GaCd₂CuS₄ (Pmn2₁, No. 31) | DFT (LDA) (remark: doubtful: it includes the strain energy of another functional's geometry) | formation energy -0.65 eV per atom